LAK + Landauer transport run on Mo/Si/Mo sandwich with bcc (110) leads and an Si coverage of 3.6 atoms/nm², lower layer first, close-packed rows parallel (remark: the same calculation in r2SCAN missed its lab check on sharp joins of pure metals; an idealized interface) finished: specific resistance = 0.593 fΩ m², mean electron reflection probability = 39.8 %, Landauer conductance per area = 0.6717 ×10¹⁵ S/m²
r²SCAN on r²SCAN+rVV10 geometries run on bare Ru(0001) slab, surface Ru atom (bonded to 9 Ru, and to Si of the adsorbate; level with the adsorbate-free surface's top heavy atom) beside reacted SiMe2Cl2 (split into C2H6ClSi (on Ru) and Cl (on Ru)), coverage 0.99 × 10¹⁴ cm⁻² (remark: other products may be lower) finished: Bader charge of Ru (ground state) = -0.36 e, Bader charge of Ru (with the core hole, counting its charge) = -0.64 e